{"compound": "hexagonal NbSiC2(10-10) surface", "space_group": "P63mc", "system": "5.5 Å thick film", "method": "PET-MAD-S 1.6 (machine-learned potential)", "E_surf [J/m^2]": 1.76}
{"compound": "trigonal PbSi2 (lead silicide)", "space_group": "P3m1", "system": "(11-20) face, 6.3 Å thick film", "method": "RPBE", "remark": "doubtful", "vacuum work function [eV]": 4.34}
{"compound": "Ti4TaNbRu6", "space_group": "Amm2", "method": "DFT (PBEsol)", "mixing energy relative to Ti2TaRu3 and Ti2NbRu3 in the Cmmm structure [meV/atom]": -0.314}
{"compound": "rhombohedral In2Ga2P3As", "space_group": "R3m", "system": "neutral vacancy on the In sublattice (VIn) (next to 4 P), 32-atom simulation cell", "method": "DFT (PBE)", "remark": "doubtful", "total spin magnetic moment of the cell [Bohr magnetons]": 0.190, "max. atomic spin moment ms [Bohr magnetons]": 0.040}
{"compound": "rhombohedral Fe2ScIn3S8 (iron scandium indium sulfide)", "space_group": "R-3m", "method": "DFT (PBE)", "E_form [eV/atom]": -0.70}
{"compound": "Cd2MgZnS3Te", "space_group": "Pm", "method": "PBE0@PBE", "calculated maximum gap around the Fermi energy [eV]": 2.676, "calculated highest occupied to lowest unoccupied eigenvalue gap [eV]": 2.676}
{"compound": "Ni2AsBi", "space_group": "P-6m2", "system": "(11-20) surface, 5.7 Å film", "method": "DFT (PBEsol)", "E_surf [J/m^2]": 1.04}
{"compound": "3R-moly disulfide", "space_group": "R3m", "system": "2D sheet, 5-layer stack", "method": "PBE+D3(BJ)", "remark": "doubtful", "electron affinity [eV]": 4.54, "expt.": "MoS2 (P63/mmc): electron affinity = 4 eV"}
{"compound": "tetragonal Li6CoCl8 (lithium cobalt chloride)", "space_group": "I4/mmm", "method": "DFT (PBEsol)", "remark": "doubtful", "DOS near EF (about ±0.4 eV) [states/eV per atom]": 0.263, "spin polarisation near the Fermi level [%]": -93.60}
{"compound": "PtCdPb", "system": "(110) film, about 9 Å thick, with Hg for the outermost Cd", "method": "DFT (PBEsol)", "remark": "doubtful", "DOS near EF (about ±0.2 eV) [states/eV per atom]": 0.490}
{"compound": "Sb4Se3S3", "system": "2D sheet", "method": "DFT (r2SCAN)", "remark": "doubtful", "ionisation energy [eV]": 5.96}
{"compound": "PtCu4", "space_group": "R-3m", "method": "DFT (LDA)", "unit-cell edge length a [angstrom]": 2.594, "cell length c [angstrom]": 30.73}
{"compound": "orthorhombic Ga3PAs2(100) surface", "space_group": "Imm2", "system": "7.9 Å thick film", "method": "HSE06@PBE", "calculated band gap [eV]": 1.72}
{"compound": "trigonal Nb3VC2 (niobium vanadium carbide)", "space_group": "P3m1", "system": "(11-20) face, 9.3 Å thick film", "method": "DFT (PBEsol)", "remark": "doubtful: it includes the strain energy of another functional's geometry", "E_surf [J/m^2]": 3.18}
{"compound": "Pb4TeSe3", "space_group": "Pm-3m", "method": "rev-vdW-DF2", "ΘD (elastic) [K]": 192.5}
{"compound": "Ge4HfSn2SiO16", "space_group": "P1", "method": "RPBE", "remark": "doubtful", "hole effective mass (harmonic mean over directions) [m0]": 5.545}
{"compound": "monoclinic Al5InP4As2", "space_group": "Cm", "method": "DFT (PBE)", "hole effective mass (harmonic mean over directions) [m0]": 0.347, "mixing energy relative to In3P2As and Al3P2As in the Cm structure [meV/atom]": 16.42}
{"compound": "trigonal MgZn3S4 (magnesium zinc sulfide)", "space_group": "P3m1", "system": "substitutional As impurity at the S site (AsS) (site 2 of 4), 6.25% As-doped", "method": "DFT (r2SCAN)", "remark": "doubtful: the moment doesn't fit the electron count, so bands are partly filled on this k-mesh", "total spin magnetic moment of the cell [Bohr magnetons]": 0.779, "max. atomic spin moment ms [Bohr magnetons]": 0.223}
{"compound": "cubic MgCdCr4Se8 (magnesium cadmium chromium selenide)", "space_group": "F-43m", "method": "PBE+U", "effective mass of electrons [m0]": 0.50}
{"compound": "monoclinic Ga4AlP4Sb", "space_group": "Cm", "method": "DFT (PBEsol)", "average volume per atom [Å³/atom]": 21.7}
{"compound": "tetragonal CuAgIn2S4 (copper silver indium sulfide)", "space_group": "P-4m2", "system": "neutral In-on-Cu antisite (InCu), 32-atom simulation cell", "method": "r2SCAN+D3(BJ)-ATM", "calculated maximum gap around the Fermi energy [eV]": 0.284, "calculated highest occupied to lowest unoccupied eigenvalue gap [eV]": 0.000}
{"compound": "rock-salt TiN", "space_group": "Fm-3m", "system": "(001) surface, 6.4 Å film", "method": "DFT (PBE)", "E_surf [J/m^2]": 1.23}
{"compound": "Ga2Se3", "system": "(010) film, about 12 Å thick", "method": "HSE06@PBE", "calculated band gap [eV]": 2.15}
{"compound": "1T-platinum(IV) selenide", "space_group": "P-3m1", "system": "2D sheet, 1-layer slab", "method": "DFT (LDA)", "electron affinity [eV]": 4.61}